When an O atom (bonded to 1 In and 2 Ga; 3.20 Å from the defect) at an O vacancy holding one H (charge -1; as H on metal; the missing O was bonded to 1 In and 2 Ga; nearest metals In at 1.5 Å, Ga at 2.1 Å, Ga at 2.1 Å, In at 3.2 Å and Ga at 3.4 Å) in amorphous In-Ga oxide (In:Ga = 2:1) is calculated with r²SCAN (remark: not checked against measurements; a learned potential made the glass; the structure isn't a minimum in HSE06; it may ionize in a larger cell; metals trap two of the electrons, and in HSE06 such forms are almost never as stable as charge +1; without the cell's charged background, about 0.2 eV higher per unit of positive charge; with the core hole its sign may differ), the initial-state O 1s binding energy relative to the average for oxygen in the defect-free film is -0.36 eV and the initial-state O 1s core-level shift (CLS) from the same atom's binding energy in the pristine structure is 0.15 eV.
We ran rev-vdW-DF2 on the band of the rock of SiH2 bonded to C and Si (mixed with the motion of the slab's own bonds; one mode per cell) at the reacting site after the step SiH3CH3(g) → SiH2CH3* + H* (at the two atoms of one dimer (bare Si and bare Si)) on clean Si0.25Ge0.75(001)-2×1 (2.5 nm² cell) (remark: not checked against measurements; the product may have lower forms) and found that its IIR per cell (E ⊥ surface) is 0.5 km/mol.
We ran HISS on the Zn_Al–Hᵢ center in sapphire (Al₂O₃) (spin magnetic moments of 0 and 1 μB in charge states 0 and -1, respectively, metastable in charge state 0) (remark: one charge is never the lowest (negative U)) and found that its configuration coordinate displacement ΔQ for the 0/-1 transition is 2.66 amu^½ Å and its largest atomic displacement between the 0 and -1 charge states is 1.01 angstrom.
We ran G0W0@ωB97X-D3(BJ)//ωB97X-D3(BJ) on gaseous InCl3(PMe3) (name: trichloro(trimethylphosphine)indium) and found that its electron binding energy of occupied level 1, numbered downward from the highest with degenerate levels taken together is 10.2 eV.
We ran RPBE//rev-vdW-DF2 on C₆H₆ adsorbed on the Ir(100) surface (remark: the same calculation in rev-vdW-DF2 missed its lab check) and found that its binding energy to the surface (negative if bound) is -1.42 eV and its ΔEf [CH₄(g)/H₂(g) reference] is 5.58 eV.
We ran rev-vdW-DF2 on the band of the torsion of OH bonded to Si (one mode per cell) at the reacting site before the step O-HfBr3* + H2S → O-HfBr2(SH)* + HBr (earlier: HfBr4 binds at O-H and loses Br as HBr) on OH-terminated α-cristobalite SiO₂(101) with 4.9 single Si-OH groups per nm² (1.6 nm² surface cell) (remark: such values missed their lab check in r2SCAN+rVV10) and found that its harmonic frequency is 475 cm⁻¹.
When the Al_Hf–La_Hf center in polar orthorhombic HfO₂ (Pca2₁, no. 29) (lowest-energy configuration for each charge state) is calculated with HSE06 (remark: not checked against measurements), the ΔE^f (q = -2, EF = Ev, hydrostatic, ΔV/V0 = -1.5%) is 207 meV, the ΔE^f (q = -2, EF = Ev, hydrostatic, ΔV/V0 = +1.5%) is -211 meV, the ΔE_form (-2% biaxial strain, (001) plane, q = -2, EF at VBM) is 225 meV, the ΔE_form (+2% biaxial strain, (001) plane, q = -2, EF at VBM) is -375 meV, the ΔE^f (q = -2, EF = Ev, σ ∥ [100], ε = -1%) is 4 meV and the ΔE^f (q = -2, EF = Ev, σ ∥ [100], ε = +1%) is -15 meV.
We ran ωB97M-V//ωB97X-D3(BJ) on the gas-phase protolysis MoH2Cp2 + H2O2 → MoH(OOH)Cp2 + H2 (remark: this method missed its lab check on activation energies) and found that its Δ‡H at 298 K (singlet PES, referenced to separated reactants) is 198.5 kJ mol⁻¹.
We ran LAK on r2SCAN geometries on an O atom (bonded to 1 In and 2 Ga at 1.84 to 2.15 Å) in amorphous indium gallium oxide with an atomic In:Ga ratio of 3:1 (sample 5, generated by quenching, no defect introduced) (remark: such values missed their lab check; a learned potential made the glass) and found that its electric quadrupole coupling constant C_Q of the O-17 nucleus is 4.63 MHz.
When structurally amorphous Ta₄₅C₃₀N₂₅ (structure obtained by quenching the liquid) is calculated with r2SCAN on PBEsol geometries (remark: some light atoms bonded to each other; a learned potential made the glass), the approximate Ta contribution to the projected density of states at the Fermi level is 84 %, the approximate C contribution to the projected density of states at the Fermi level is 9 % and the approximate N contribution to the projected density of states at the Fermi level is 7 %.
When Sc-doped polar orthorhombic HfO₂ (Pca2₁) with Sc on 12.5% of cation sites and charge-compensating vacancies on 3.12% of O sites ((111) film, 0% biaxial strain, Hf₂₈Sc₄O₆₂ SQS cell, homogeneous polarization switching via the tetragonal phase) is calculated with r2SCAN+rVV10 (remark: the tetragonal structure is distorted), the volume per cation at the transition state is 33.12 Å3 and the calculated energy band gap (at the transition state) is 4.60 eV.
We ran r2SCAN + harmonic transition-state theory on near-interface trivalent silicon (two Si back bonds, one O back bond), SiO₂ on Si(001) (1.2 Å into the Si from interface 1, total charge +1, reaction: Si-H + H in a bond of the channel → bare Si + H2) (remark: one path at one site in one model; the reactants have a lower arrangement; only H's modes are counted; no tunnelling; the same calculation in HSE06 missed its lab check) and found that its deuterium kinetic isotope effect (kH/kD) on the forward rate constant at 125 °C is 2.2 and its deuterium kinetic isotope effect (kH/kD) on the forward rate constant at 400 °C is 1.7.
When the gas-phase ligand exchange Pt(acac)2 + SiH(CH3)3 → PtH(acac) + Si(CH3)3(OC(CH3)(CHC(CH3)(O))) (acac: acetylacetonate) is calculated with transition-state theory with Eckart tunneling on r2SCAN-D4//ωB97X-D3(BJ) (remark: not checked against measurements), the decadic logarithm of the reaction rate constant in cm³ per molecule per second at 100 °C in the high-pressure limit is -28.0, the decadic logarithm of the reaction rate constant in cm³ per molecule per second at 200 °C in the high-pressure limit is -25.0, the decadic logarithm of the reaction rate constant in cm³ per molecule per second at 300 °C in the high-pressure limit is -23.1 and the decadic logarithm of the reaction rate constant in cm³ per molecule per second at 400 °C in the high-pressure limit is -21.7.
When interstitial Al in wurtzite AlN (P63mc) (charge 0, Cs symmetry, atom: the defect's Al, with 3 N and 6 Al as neighbours) is calculated with r²SCAN, the Einstein wavenumber ν̃_E in the stiffest direction with the remaining atoms held fixed is 561 cm⁻¹, the Einstein wavenumber along the intermediate principal axis (all other atoms fixed) is 436 cm⁻¹, the lowest vibrational wavenumber from the single-atom partial Hessian (all other atoms frozen) is 398 cm⁻¹ and the Einstein frequency along the stiffest axis (all other atoms fixed, 72-site supercell, single k-point) is 560 cm⁻¹.
We ran PBEsol on r2SCAN geometries on an extra W atom in amorphous HfO2 (charge 0, mean over cells' lowest sites) (remark: not checked against measurements; a learned potential made the glass; the glass settled further in some cells) and found that its E_sol (ref. bulk W) is 3.95 eV and its solution energy referenced to the isolated W atom is -5.20 eV.
We ran HSE06 on the C_O–Sn_Ga center in beta-Ga₂O₃ (charge 0, spin 1/2, on the Ga site with 6 O at a mean 2.00 Å and the O site with 3 Ga at a mean 1.87 Å, about Cs symmetry, nucleus: O with 3 Ga at 1.86 to 1.95 Å, 2.99 Å from the atom with the most spin, mean of 2 alike) (remark: this charge is never the stable one) and found that its isotropic ¹⁷O HFCC is -6.22 MHz, its uniaxial hyperfine constant b of the oxygen-17 nucleus (A∥ = a + 2b) is -2.41 MHz, its quadrupolar coupling constant χ of oxygen-17 is 4.98 MHz, its asymmetry parameter η is 0.24, its site spin magnetisation (Voronoi-cell integration) is 0.013 electrons and its s-projected spin magnetization within the atom's PAW sphere is 0.001 electrons.
When an O atom (bonded to 2 Ga and 1 Zn; 2.19 Å from the defect) at interstitial H (charge -1; as a hydroxyl; nearest metals Ga at 2.4 Å, Zn at 2.5 Å, Ga at 2.7 Å, Zn at 2.8 Å and Ga at 2.9 Å) in amorphous gallium zinc oxide with an atomic Ga:Zn ratio of 2:1 is calculated with HSE06 on r2SCAN geometries (remark: such values missed their lab check; a learned potential made the glass; metals trap two of the electrons; includes a lasting rearrangement of the glass), the electric quadrupole coupling constant C_Q of the O-17 nucleus is 5.32 MHz.
When the N_O–P_Si center in HfSiO₄ (I4₁/amd, no. 141) (charge +1, spin 1/2, about Cs symmetry, nucleus: O with 1 Si at 1.63 Å and 2 Hf at 2.11 to 2.31 Å, 2.8 Å from the atom with the most spin, mean of 2 alike) is calculated with PBEsol on HSE06 geometries (remark: the sign means little, as η is near 1), the quadrupolar coupling constant χ of oxygen-17 is -2.46 MHz.
We ran PBE0-D4//rev-vdW-DF2 on solid Ti(C11H19N2)3(C2H2N3) (C11H19N2 has SMILES CC(C)(C)c1cc(C(C)(C)C)[n-]n1, C2H2N3 has SMILES c1nc[n-]n1) (molecular crystal, space group P21/c, 4 formula units per primitive cell) (remark: the same calculation in rev-vdW-DF2 missed its lab check on differences between like compounds) and found that its electronic energy change on sublimation (no vibrational terms) is 152.6 kJ mol⁻¹, its Δ_subH at 298 K (approximated by static Δ_subE − 2RT) is 147.7 kJ mol⁻¹ and its D4 dispersion contribution to the static sublimation energy is 173.6 kJ mol⁻¹.
We ran RPBE on rescaled r2SCAN geometries on the bound B–vacancy pair, with the vacancy on the Mo site, in MoSi₂ (I4/mmm, no. 139) (boron with 4 Si and 3 Mo in its coordination shell) (remark: not checked against measurements) and found that its interstitial B–vacancy binding energy without zero-point correction (positive = attractive) is 0.65 eV and its Eb(B–vacancy) for interstitial B (positive = bound, incl. r²SCAN ZPE) is 0.65 eV.
When a short-circuited Mo(110)/ZrO₂(001)/Mo(110) capacitor with a polar Pca2_1 film (8 cation planes thick, bcc Mo strained to fit the film, abrupt single-domain model, polarization counted from cubic fluorite, with 1 O removed for each outermost cation at its top interface, polarized away from the top interface) is calculated with LDA on r2SCAN+rVV10 geometries (remark: not checked against measurements), the normal component of the electric field within the film (negative if directed against the polarisation) is 1.0 MV/cm.
We ran r2SCAN+rVV10 + transition-state theory with a kT/h prefactor on a vacant O site near the amorphous SiO₂/monolayer MoS₂ interface (4.5 Å into the amorphous SiO2 from interface 1, total charge +1, reaction: Si-H-Si → Si-Si + H on a nearby anion) (remark: one path at one site in one model; not checked against measurements) and found that its log10 of the forward rate constant (s⁻¹) from the ZPE-corrected barrier at 125 °C is -12.4 and its log10 of the forward rate constant (s⁻¹) from the ZPE-corrected barrier at 400 °C is -1.8.
When Ag_Si in 3C-SiC (3C polytype, charge -2, spin 1/2, about C3v symmetry, nucleus: Si with 4 C at 1.87 to 1.89 Å, 4.6 Å from the atom with the most spin, mean of 3 alike) is calculated with HSE06 (remark: the isotropic part lacks core polarization), the weakest principal silicon-29 hyperfine coupling is -1.92 MHz, the ²⁹Si hyperfine parameter A2 (principal values ordered by magnitude) is -2.02 MHz and the largest-magnitude principal value of the ²⁹Si hyperfine tensor is -4.38 MHz.
When an O atom (bonded to 1 Al at 1.70 Å and 1 Hf at 1.90 Å with an angle of 147°; 1.5 Å from the defect's centre; 0.4 Å into the amorphous Al2O3 from the interface) at an O vacancy (charge +2; 0.5 Å into the amorphous Al2O3 from the interface) in a stack of amorphous Al₂O₃ capped with amorphous HfO₂ is calculated with HSE06 ΔSCF (remark: atoms' shifts narrowly missed their lab check; one small model of the interface; includes a wider rearrangement of the stack), the ΔEB(O 1s) referenced to the average line position inside the a-Al₂O₃ layer without the defect is -0.28 eV.
We ran ωB97X-D3(BJ) on the oxidative addition (OA) saddle point of the gas-phase reaction W(CO)₅ + H₂S → WH(SH)(CO)₅ (along the singlet reaction coordinate) and found that its magnitude of the imaginary vibrational frequency is 785 cm⁻¹ and its sum of Hirshfeld atomic charges Σq over the fragment from reactant 1 is 0.10 e.
We ran RPBE on B diffusing interstitially in Fe (Im3̄m, no. 229) (FM, at the highest saddle point for 3D diffusion, B coordinated by 4 Fe) and found that its partial charge on boron from Bader analysis is -0.44 e, its boron atomic volume V from Bader partitioning is 7.7 Å3, its local magnetic moment on B is 0.15 μB and its change in total magnetic moment relative to the perfect crystal is -0.7 μB.
We ran transition-state theory with Eckart tunneling on PBE0-D3(BJ)//ωB97X-D3(BJ) on the gas-phase protolysis TaH3Cp2 + CH3SH → TaH3(CH3S)Cp + CpH (remark: the same calculation in ωB97M-V missed its lab check on rates; part of the path wasn't followed, so the barrier may be higher) and found that its decadic logarithm of the reaction rate constant in cm³ per molecule per second at 100 °C in the high-pressure limit is -35.5, its decadic logarithm of the reaction rate constant in cm³ per molecule per second at 200 °C in the high-pressure limit is -31.0, its decadic logarithm of the reaction rate constant in cm³ per molecule per second at 300 °C in the high-pressure limit is -28.0 and its decadic logarithm of the reaction rate constant in cm³ per molecule per second at 400 °C in the high-pressure limit is -25.9.
We ran HSE06 on Ag_Ti in rutile TiO₂ (charge 0, spin 1/2, about D2h symmetry, nucleus: O with 3 Ti at 1.95 to 1.97 Å, 4.54 Å from the atom with the most spin, mean of 2 alike) (remark: this charge is never the stable one) and found that its isotropic ¹⁷O HFCC is -5.03 MHz, its uniaxial hyperfine constant b of the oxygen-17 nucleus (A∥ = a + 2b) is -1.60 MHz, its quadrupolar coupling constant χ of oxygen-17 is 1.63 MHz, its asymmetry parameter η is 0.68, its site spin magnetisation (Voronoi-cell integration) is 0.010 electrons and its s-projected spin magnetization within the atom's PAW sphere is 0.001 electrons.
When Bi_Si in sinoite (Si₂N₂O) (total spin moment of 1 μB in the 0 charge state and 0 μB in the -1 charge state) is calculated with HISS + one-dimensional multiphonon theory with HSE06 coupling (remark: other routes probably dominate; depends on where the coupling is taken; such values missed their lab check badly, and real capture can be far faster), the direct NMP hole capture cross section, 300 K, charge state -1 is 3.4e-19 cm².
When gaseous CHFClBr (name: bromochlorofluoromethane) is calculated with binary-encounter-Bethe (BEB) theory on G0W0 levels//ωB97X-D3(BJ) (remark: not checked against measurements), the electron energy at the ionization cross section maximum is 76 eV.
We ran PBEsol on HSE06 geometries on an O vacancy with added N (charge +3; spin moment 2 μB; 0.1 Å into the orthorhombic Hf0.5Zr0.5O2 from the interface; nearest its centre are N at 0.0 Å, O at 1.2 Å and Hf at 2.2 Å) in a stack of orthorhombic Hf0.5Zr0.5O2(100) on amorphous SiO2 (remark: atoms' shifts narrowly missed their lab check; one small model of the interface; the alloy is an ordered stand-in; includes a wider rearrangement of the stack; atoms move off their sites) and found that its defect-induced O 1s BE shift without final-state effects (one atom 3.0 Å from the defect center, 3rd highest signed value of the 3 site types there) is 0.64 eV, its initial-state O 1s BE shift due to the defect for the atom with the 2nd highest of 3 distinct values 3.0 Å from its center is 0.71 eV, its defect-induced O 1s core-level binding energy shift (initial-state approximation, single atom at 3.0 Å from the defect centre, highest-valued of 3 groups there) is 1.15 eV, its initial-state Si 2p binding energy shift due to the defect, for a single atom 3.1 Å from the defect centre is 0.97 eV, its defect-induced initial-state O 1s binding-energy shift for one atom 3.1 Å from the defect center (lower-valued of 2 site types at that distance) is 0.43 eV and its initial-state O 1s core-level shift (CLS) in binding energy due to the defect for a single atom at 3.1 Å from its centre (higher in value of 2 inequivalent sites there) is 0.68 eV.
We ran r²SCAN on an H atom (neighbours Ga at 1.54 Å (which has 3 O); nearest O at 2.31 and 2.63 Å) at an O vacancy with one H 2.0 Å away (charge -1; as H on metal; the missing O was bonded to 1 In and 2 Ga; the metals nearest to the vacant site are Ga at 1.5 Å, In at 1.6 Å, Ga at 2.3 Å, Ga at 3.3 Å and Zn at 3.6 Å) in In-Ga-Zn oxide (amorphous, 1:4:1 metal atomic ratio) (remark: such values missed their lab check, which had only other elements; a learned potential made the glass; metals trap two of the electrons, and in HSE06 such forms are almost never as stable as charge +1) and found that its C_Q(²H) is 0.079 MHz and its electric field gradient asymmetry parameter is 0.09.